Computed values

We ran r2SCAN on a single Cl atom inserted into amorphous TaC (avg. across cells) (remark: not checked against measurements; a site's energy may be too low, if the glass itself settled; a most stable site has a host atom moved to another place, and a lower one may have been missed; an unconverged hop may be higher; leaves out a cell with no converged saddle; a learned potential made the glass) and found that its zero-point vibrational correction to Ea for diffusion is 0.00 eV.
When an O atom (neighbours Zn at 1.94 Å (which has 3 O), Zn at 1.98 Å (4 O), Zn at 2.05 Å (4 O), Zn at 2.25 Å (3 O); 2.91 Å from the defect) at an O vacancy (charge 0; the missing O was bonded to 1 In and 3 Zn; nearest metals Zn at 1.5 Å, Zn at 2.0 Å, Zn at 2.4 Å, In at 2.5 Å and Zn at 3.1 Å) in a-InZnO (In:Zn = 1:5) is calculated with LAK on r2SCAN geometries (remark: such values missed their lab check; a learned potential made the glass), the nuclear quadrupole coupling constant C_Q of ¹⁷O is -2.55 MHz and the asymmetry parameter of the nuclear quadrupole interaction is 0.55.
We ran r2SCAN on F-substituted GaN (P63mc, N-site dopant fraction 6.25%, dopant concentration 2.7×10²¹ cm⁻³) (neutral dopants in periodic images, cell of undoped host at r2SCAN, Cs, no SOC) (remark: not checked against measurements; another form is close in energy, and other methods may prefer it; the conduction band edge is ill-defined) and found that its ΔE of the lowest split CBM level (doped minus undoped) is -1.951 eV, its spectral weight of the lowest CBM-derived level is 25 %, its ΔE of the second-lowest split CBM level (doped minus undoped) is 0.563 eV and its spectral weight of the second-lowest level formed by splitting of the conduction band edge Ec is 64 %.
We ran CCSD(T)//ωB97X-D3(BJ) on the gas-phase dissociative electron attachment e⁻ + MoCl3(NMe2) → MoCl3 + NMe2⁻ (remark: not checked against measurements) and found that its thermodynamic threshold energy at 0 K is 2.47 eV.
We ran r2SCAN+rVV10 on one H2 molecule in a-Y2O3 (at one cell's bottleneck, in a ring of 3 Y and 3 O atoms, centred 1.81 Å from the nearest atom of the undisturbed glass, closest contact H to Y 2.10 Å, at the transition state) (remark: a learned potential made the glass; for the intact gas, which may also react with the glass) and found that its net charge of the molecule from Bader analysis is -0.04 e, its intramolecular bond distance is 0.757 Å, its maximum displacement d_max of any glass atom is 0.28 Å and its E_strain (glass) is 0.45 eV.
We ran r2SCAN on S migration by the interstitial mechanism in MgO (space group Fm-3m) (path: the lowest for long-range travel within one plane, charge +2) (remark: a rival form or path lies close; not checked against measurements) and found that its activation energy for migration under hydrostatic strain, volume change -1.5% is 0.303 eV, its activation energy for migration under hydrostatic strain, volume change +1.5% is 0.373 eV, its diffusion barrier with -2% equibiaxial strain applied in the (001) plane (most favourable orientation) is 0.272 eV, its diffusion barrier with +2% equibiaxial strain applied in the (001) plane (most favourable orientation) is 0.349 eV, its Em under [110] uniaxial stress at -1% strain (most favourable orientation) is 0.336 eV and its Em under [110] uniaxial stress at +1% strain (most favourable orientation) is 0.304 eV.
When an O atom (bonded to 2 In and 2 Zn; 3.82 Å from the defect) at interstitial H (charge -1; as a hydroxyl; nearest metals Zn at 2.3 Å, In at 2.5 Å, In at 2.7 Å, In at 2.8 Å and In at 2.9 Å) in amorphous In-Zn oxide (In:Zn = 2:1) is calculated with r2SCAN (remark: such values missed their lab check; a learned potential made the glass; it may ionize in a larger cell; metals trap two of the electrons, and in HSE06 such forms are almost never as stable as charge +1), the nuclear quadrupole coupling constant C_Q of ¹⁷O is -2.50 MHz and the asymmetry parameter of the nuclear quadrupole interaction is 0.69.
When an O atom (in CO; bonded to C) of reacted Fe(CO)5 (split into C4FeO4 (on Cu) and CO (on Cu)) on clean Cu(111) surface (areal coverage of 1.14 per square nanometer) is calculated with PBEsol ΔSCF on r2SCAN+rVV10 geometries (remark: not checked against measurements; other products may be lower), the ΔEB(O 1s) + Φ(adsorbate-free surface), relative to the average over 5 O bonded to C in gaseous Fe(CO)5 is -3.71 eV.
When the precursor complex for the gas-phase TiI4 + SiHCl → Ti(SiHClI)I3 insertion (spin-zero state) is calculated with ωB97M-V//ωB97X-D3(BJ) (remark: not checked against measurements), the H_rel (298 K, separated reactants as zero) is -65.4 kJ mol⁻¹.
We ran RPBE on C on Ge's site next to interstitial O in diamond-cubic Ge (space group Fd-3m) (at the measured lattice, charge 0, Cs symmetry, local vibrational mode: the 2nd highest of 5) and found that its harmonic frequency calculated in the 64-atom host supercell with one k-point is 609 cm^-1.
When aqueous Si-C bond scission in Si(OSiH3)2(OH)-CH3 (low-k OSG cluster model) by 2 HF (reactants plus 3 explicit H2O, preformed etchant complex conc. 1 M, associative mechanism, alt. to lowest path found) is calculated with r2SCAN-D4/SMD//B3LYP-D4 (remark: this method missed its lab check), the Gibbs free energy barrier at 25 °C (largest rise from the reactants or any preceding minimum) is 161.6 kJ mol⁻¹.
When the reaction Al(Me-amd)(C2H5)2* → Al(Me-amd)(C2H5)* + C2H5* on Al-terminated Ni2Al3(10-11) (Me-amd: N,N'-dimethylacetamidinate) is calculated with harmonic transition-state theory on r2SCAN+rVV10//rev-vdW-DF2 (remark: the same calculation in rev-vdW-DF2 missed its lab check on barriers; further bonds break past the saddle), the lg(k_fwd/s⁻¹) at 200 °C is 5.8, the lg(k_fwd/s⁻¹) at 300 °C is 7.3, the lg(k_fwd/s⁻¹) at 400 °C is 8.3, the log10 of the reverse rate constant in s⁻¹ at 300 °C, per site at unit coverages is -1.2 and the log10 of the reactive sticking coefficient at 300 °C is 0.0.
When a pair made of substitutional Zn on the Al site and substitutional Y on the Al site in 2H-aluminum nitride (charge 0, spin 1/2, about Cs symmetry, nucleus: N with 3 Al at 1.85 to 1.87 Å and 1 Zn at 1.97 Å, 3.08 Å from the atom with the most spin, mean of 2 alike) is calculated with r2SCAN on HSE06 geometries (remark: in a test radical the isotropic part was over 25% off the all-electron value), the ¹⁴N isotropic hyperfine coupling constant is 5.20 MHz and the ¹⁴N anisotropic hyperfine constant b (A∥ = a + 2b) is 4.27 MHz.
When a pair made of antisite O on the N sublattice and substitutional F on the O site in sinoite (disilicon dinitride oxide) (charge +1, spin 1/2, about C1 symmetry, nucleus: O with 2 Si at 1.60 to 1.63 Å, 3.78 Å from the atom with the most spin) is calculated with HSE06 (remark: this charge is never the stable one), the ¹⁷O HFC principal value Aii (lowest in magnitude) is -4.91 MHz, the principal component of A(¹⁷O) with the second-largest magnitude is -4.99 MHz, the largest-magnitude principal value of the ¹⁷O hyperfine tensor is -6.48 MHz and the core correction A1c to the ¹⁷O Fermi-contact hyperfine coupling is 0.23 MHz.
When substitutional Au on the Si site in 3C-silicon carbide (3C, q = -1, S = 1, ~C_3v) is calculated with HSE06 (remark: the ground state is unsure), the spin population summed over all Au atoms is 0.43 electrons, the spin population summed over all C atoms is 1.38 electrons and the spin population summed over all Si atoms is 0.20 electrons.
We ran HISS on interstitial carbon close to the interface of nitridated SiO2 on the polar faces of 4H-SiC (1.2 Å into the amorphous SiO2 from interface 1, the Si face, (0001), of 4H-SiC against nitrided SiO2, bonded to 1 C + 1 H at charge +2, bonded to 1 C + 1 H + 2 Si at charge -2) (remark: one site in one model; shallow levels aren't counted; the defect moves or rebonds away from this site) and found that its thermodynamically stable charge state with EF at the 4H-SiC valence band maximum is 2 e and its stable charge state for EF at the 4H-SiC conduction band minimum is -2 e.
We ran PBEsol on r2SCAN+rVV10 geometries on a free-standing (010) film of 6 cation layers cut from polar orthorhombic (Pca21) ZrO2 (polar axis c, 2×1 cell, bare, doped with 1 Si for Zr per 54 Å² cell, dopants in the middle layers) (remark: not checked against measurements) and found that its silicon doping energy ΔE for film + SiO2 (α-cristobalite) → doped film + ZrO2 (monoclinic) is 0.646 eV per Si and its absolute difference in vacuum-level step between the doped and undoped films is 0.09 eV.
We ran LAK on r2SCAN geometries on an O atom (bonded to 2 In, 1 Ga and 1 Zn; 2.97 Å from the defect) at an O vacancy holding one H (charge -1; as H on metal; the missing O was bonded to 2 In and 2 Zn; nearest metals In at 2.0 Å, Zn at 2.0 Å, In at 2.1 Å, Zn at 2.3 Å and Ga at 3.4 Å) in amorphous In-Ga-Zn oxide (In:Ga:Zn = 2:1:2) (remark: such values missed their lab check; a learned potential made the glass; it may ionize in a larger cell; metals trap two of the electrons, and in HSE06 such forms are almost never as stable as charge +1) and found that its nuclear quadrupole coupling constant C_Q of ¹⁷O is 1.63 MHz.
We ran LAK with a full core hole on r2SCAN geometries on an O atom (of a hydroxyl; neighbours In at 2.17 Å (which has 5 O), In at 2.33 Å (6 O), In at 2.34 Å (5 O); H at 0.970 Å; 0.97 Å from the defect) at interstitial H (charge +1; as a hydroxyl; nearest metals In at 2.5 Å, In at 2.5 Å, In at 2.6 Å, In at 2.7 Å and In at 3.5 Å) in a-InZnO (In:Zn = 1:2) (1 eV smearing, energy calibration from the experimental ZnO peak position) (remark: not checked against measurements; a learned potential made the glass; includes a lasting rearrangement of the glass) and found that its O K-edge absorption cross section at the 1st of 2 peaks is 1.26 Mb and its O K-edge XANES peak height (absolute cross section, 2nd of 2 peaks) is 0.76 Mb.
When the band of the antisymmetric C-H stretch of CH3 bonded to Si (the lower in wavenumber of 2 such; 2 modes per cell) at the reacting site after the step O-H* + O-SiMe2(NMe2)* → (O)2SiMe2* + HNMe2 (earlier: SiMe2(NMe2)2 binds at O-H and loses NMe2 as HNMe2) on hydroxylated (0001) surface of α-Al2O3 at a bridging OH coverage of 15.3 nm⁻² (A_cell = 1.4 nm²) is calculated with r2SCAN+rVV10 (remark: such values missed their lab check in r2SCAN+rVV10; the product may have lower forms), the ω_harm (lowest mode of the band) is 3066 cm^-1, the harmonic vibrational frequency of the band's highest mode is 3079 cm^-1, the harmonic wavenumber for polarization perpendicular to the surface is 3078 cm^-1 and the infrared absorption wavenumber (harmonic approx., in-plane field) is 3072 cm^-1.
When the hydrolysis of the Si-H bond of SiH2(GeH3)-H (a cluster model of SiGe) by water assisted by H3PO4 in aqueous solution (3 additional explicit water molecules, 1 M etchant, direct pathway without adduct formation) is calculated with ωB97M-V/SMD//B3LYP-D4 (remark: this method missed its lab check), the relative electronic energy of the pre-reactive complex (separated reactants set to zero) is -24.2 kJ mol⁻¹, the apparent electronic barrier ΔE‡ from the separated reactants, Si-O forms, Si-H breaks and 4 H transfers is 87.2 kJ mol⁻¹ and the ΔE_elec of the product complex vs. separated reactants is -55.4 kJ mol⁻¹.
We ran r2SCAN on an O atom (of a hydroxyl; neighbours Ga at 1.88 Å (which has 5 O), Zn at 2.12 Å (4 O); H at 0.970 Å; 0.97 Å from the defect) at interstitial H (charge +1; as a hydroxyl; nearest metals Ga at 2.4 Å, Zn at 2.7 Å, Ga at 2.8 Å, Zn at 2.8 Å and Ga at 3.4 Å) in a-GaZnO (Ga:Zn = 1:1) (remark: such values missed their lab check; a learned potential made the glass; the sign means little, as η is near 1) and found that its nuclear quadrupole coupling constant C_Q of ¹⁷O is 6.95 MHz and its asymmetry parameter of the nuclear quadrupole interaction is 0.95.
We ran PBEsol on interstitial C at the asymmetric 35.4° grain boundary (1 -4 1)/(-11 -4 5) (Σ27) in fcc Ir (site ranked 18 of 148 from the most stable by a learned potential, 1.06 solute atoms per nm²) (remark: not checked against measurements) and found that its segregation energy relative to the most stable bulk Ir site (negative = bound) is -1.60 eV.
When pyridine adsorbed on bare NiO(100) (coverage 0.73 per nm², intact) is calculated with r2SCAN+rVV10 (remark: no Hubbard U), the slab deformation energy is 0.14 eV, the adsorbate contribution to the deformation energy is 0.02 eV, the interaction energy of the strained adsorbate and surface in the distortion/interaction analysis is -1.42 eV and the adsorption energy contribution from nonlocal vdW correlation is -0.32 eV.
We ran ωB97X-D3(BJ) on the gas-phase abstraction Ru(CH3)Cp(CO)2 + CH3 → Ru(CH2)Cp(CO)2 + CH4 and found that its Δ‡S at 298 K and 1 bar (doublet PES, referenced to separated reactants) is -134.4 J/(mol K) and its vibrational zero-point component of Δ‡H on the doublet PES referenced to the separated reactants is -2.5 kJ mol⁻¹.
When polar orthorhombic (Pca21) Hf0.25Zr0.75O2 with Ba on 3.12% of the cation sites and compensating vacancies on 1.56% of the O sites (stress-free, one quasi-random Zr24Hf7BaO63 cell, uniform polarization reversal with oxygen crossing the cation planes, through Pbcm) is calculated with r2SCAN+rVV10, the V‡ per cation site is 33.31 Å^3 and the calculated bandgap (at the transition state) is 3.89 eV.
When Mo at the Rh/TaN coincidence phase boundary, (111) plane of Rh against the N-terminated (0001) plane of WC-type TaN (solute occupying the most open Rh site, one per 1.00 nm², surface cells matched 16:13, rotated by 13.9°, TaN strained 1.5% and 1.5%) is calculated with r2SCAN (remark: not checked against measurements; an idealized interface, with no sites tried inside the TaN), the E_seg vs. substitutional solute in bulk Rh (E_seg < 0: segregation favored) is -0.12 eV.
We ran DD-r2SCAN on substitutional Y on the Ge site in quartz-type germania (total magnetization (μB): 1 for q = 0, 0 for q = -1) (remark: the same atoms are lower as another defect) and found that its ΔQ in the one-dimensional configuration coordinate diagram (0/-1) is 9.02 amu^½ Å and its peak atomic displacement for the 0/-1 charge-state pair is 0.80 Å.
We ran rev-vdW-DF2 on a bilayer of WSiGeN4 (N-Si-N-W-N-Ge-N from the bottom) on MoSi2N4 in AbBcBbA BaAcAaB stacking (stacking sequence read from the bottom up, capital letters denote anions, lattice-matched by strain) (remark: not checked against measurements) and found that its absolute VBM position (referenced to the vacuum above) is -5.836 eV and its conduction band minimum relative to the top vacuum level is -4.495 eV.
We ran ωB97M-V/SMD//B3LYP-D4 with no outer waters and a literature proton hydration energy on the formation of neutral [Bi(C2O4)(OH)(H2O)3] from [Bi(C2O4)(H2O)6]⁺ in aqueous solution with release of H⁺ and 2 H2O (ligand, in any protonation state: oxalate) (remark: this method missed its lab check; the method's mean absolute error on like measurements is 4.1 log units) and found that its acid ionization constant (pK_a) at 25 °C is -2.2 and its ΔG°_rxn(25 °C) is -12.6 kJ mol⁻¹.
When N on As's site with added H near the interface of Al2O3 on As-terminated In0.5Ga0.5As(001) (3.8 Å into the In0.5Ga0.5As from interface 1, the upper As-terminated (001) face of In0.5Ga0.5As against Al2O3) is calculated with r2SCAN (remark: one site in one model; not checked against measurements), the reaction energy ΔE of passivation by atom exchange with H2 molecules, for a Fermi level in the middle of the In0.5Ga0.5As band gap (ΔE < 0 if exothermic) is -0.57 eV.
We ran r2SCAN+rVV10 on the band of the bend of OH bonded to Hf (one mode per cell) at the reacting site before the step O-H* + HfCl4 → O-HfCl3* + HCl on amorphous HfO2 with 6.7 OH/nm² (A_cell = 1.2 nm²) (remark: not checked against measurements; one small patch, and a learned potential made the glass) and found that its surface-normal component of the infrared intensity per cell is 12 km/mol.